Simulation summary

With r²SCAN+rVV10//rev-vdW-DF2, we obtain for the reaction HCO* → CO* + H* on Al-terminated Al3Ta(110) (remark: not checked against measurements) a reaction energy (each species adsorbed separately) of 0.43 eV.
With r²SCAN+rVV10//rev-vdW-DF2, we obtain for the reaction Ru(C2H5)(CO)* → Ru(CO)* + C2H5* on Ru(10-15) (remark: this method puts whole depositions too far uphill) a reaction energy (each species adsorbed separately) of -0.12 eV.
Calculations on the surface reaction SiCl_ads + H_ads → HCl_ads + Si_ads on Mo(110) with optB88-vdW//rev-vdW-DF2 (remark: not checked against measurements) yield a reaction energy (each species adsorbed separately) of 1.62 eV.
Calculations on the reaction [C2H3O2]* + HfCp(NMe2)3 → NMe2* + [C2H3O2]Hf(C5H5)(NMe2)2 (HfCp(NMe2)3 = (cyclopentadienyl)tris(dimethylamido)hafnium) at a full inhibitor layer of acetic acid (bound by AcOH + OH* → C2H3O2* + H2O; 3.4 per nm²) on OH-terminated amorphous SiO2 (4.1 OH nm⁻²) (lateral cell area: 1.45 nm²) with r²SCAN+rVV10 (remark: not checked against measurements; one patch of a glass that a learned potential made; the separated products may be too high; the slab has a lower form) yield a reaction energy (from the separated reactants to the separated products) of -0.44 eV.
Calculations on the reaction Mo(PhEt)2 → Mo(PhEt)* + PhEt (Mo(PhEt)2 = bis(ethylbenzene)molybdenum) at a full inhibitor layer of acetic acid (bound by AcOH + NH2* → C2H3O2* + NH3; 4.3 per nm²), less one molecule per cell, on NH2/NH-terminated amorphous Si3N4 (4.3 NH2/nm², 4.3 NH/nm²) (lateral cell area: 1.16 nm²) with ωB97M-V//r²SCAN+rVV10 (remark: not checked against measurements; its edge-sharing tetrahedra may be unusually reactive; one patch of a glass that a learned potential made; other bonds change too; the slab has a lower form) yield a reaction energy (from the separated reactants to the separated products) of 0.87 eV.